Simulation summary

According to HISS, an In vacancy with added 3 H near the interface of amorphous HfO2 on amorphous In3GaZn2O8 (3.2 Å into the amorphous In3GaZn2O8 from interface 1) (remark: one site in one model; includes a wider rearrangement of the stack; a broken-symmetry spin state; not checked against measurements) has a passivation energy gain relative to 3 free H atoms (positive = bound), for charge +2 both with and without the added atoms of 13.78 eV and an E_bind(3 H) referenced to free atoms, positive for binding, at EF = EV of a-In3GaZn2O8 of 13.78 eV.
At the HISS level, a Ga vacancy with added 3 H near the interface of amorphous HfO2 on amorphous InGa3Zn2O8 (3.0 Å into the amorphous InGa3Zn2O8 from interface 1) (remark: one site in one model; the defect moves or rebonds away from this site; includes a wider rearrangement of the stack; an unsure charge correction; not checked against measurements) shows a passivation energy gain relative to 3 free H atoms (positive = bound), for charge +2 both with and without the added atoms of 13.11 eV.
At the r2SCAN level, a Ga vacancy with added 3 H near the interface of amorphous SiO2 on amorphous InGaZnO4 (model 2) (2.4 Å into the a-InGaZnO4 from interface 1) (remark: one site in one model; includes a wider rearrangement of the stack; not checked against measurements) shows a passivation energy gain relative to 3 free H atoms (positive = bound), for charge +1 both with and without the added atoms of 11.56 eV and an E_bind(3 H) referenced to free atoms, positive for binding, at EF = midgap of a-InGaZnO4 of 13.07 eV.
According to r2SCAN, a Ga vacancy with added 3 H near the interface of amorphous Al2O3 on amorphous InGaZnO4 (0.4 Å into the amorphous InGaZnO4 from interface 1) (remark: one site in one model; includes a wider rearrangement of the stack; not checked against measurements) has a passivation energy gain relative to 3 free H atoms (positive = bound), for charge +2 both with and without the added atoms of 12.76 eV, a passivation energy gain relative to 3 free H atoms (positive = bound), for charge +1 both with and without the added atoms of 12.04 eV, a passivation energy gain relative to 3 free H atoms (positive = bound), for charge 0 both with and without the added atoms of 13.65 eV, an E_bind(3 H) referenced to free atoms, positive for binding, at EF = EV of a-InGaZnO4 of 13.82 eV and an E_bind(3 H) referenced to free atoms, positive for binding, at EF = midgap of a-InGaZnO4 of 12.93 eV.
According to HSE06, In vacancy with 3 added H atoms near the amorphous Al2O3/amorphous In3GaZn2O8 interface (2.3 Å into the a-In3GaZn2O8 from interface 1) (remark: one site in one model; includes a wider rearrangement of the stack; not checked against measurements) has a passivation energy gain relative to 3 free H atoms (positive = bound), for charge +2 both with and without the added atoms of 13.46 eV, an E_bind(3 H) referenced to free atoms, positive for binding, at EF = EV of a-In3GaZn2O8 of 14.85 eV and an E_bind(3 H) referenced to free atoms, positive for binding, at EF = EC of a-In3GaZn2O8 of 12.16 eV.